| formula | symmetry | system | method | remark | energy measured from that of the P4/mmm ordering with an unlike-pair fraction of 33% [meV atom⁻¹] |
|---|---|---|---|---|---|
| Mg6AuAg | I4/mmm | - | r²SCAN+D4 | doubtful: it includes the strain energy of another functional's geometry | 3.790 |
| ordered Ba0.5Sr0.5HfO3 | P4/mmm | P4/mmm configuration, 67% heteroatomic pairs | PBEsol | - | 2.016 |
| Ba2FeNbO6 | I4/mmm | - | SevenNet-l3i5 (machine-learned potential) | - | -29.72 |
| KLaTi2O6 | P4/mmm | P4/mmm configuration, 67% heteroatomic pairs | r²SCAN | - | 18.97 |